Computed values

Calculations on tetragonal Fr2HF in I41/amd with HSE06 yield a theoretical least direct gap of 3.59 eV, a theoretical band gap with spin-orbit coupling of 3.53 eV and a theoretical least direct gap with spin-orbit coupling of 3.55 eV.

Calculations on rhombohedral InTeS2 in R-3m with r²SCAN+rVV10 yield a band centre from the Fermi level (filled shells, Te 5p) of -2.73 eV, an electrons per atom (filled shells, S 3p) of 4.6 and a band centre from the Fermi level (filled shells, S 3p) of -3.84 eV.